Simulation summary

γ-Ge3N4 by PET-OMat-S (machine-learned potential) => E − E(P63/m) 108.7 meV per atom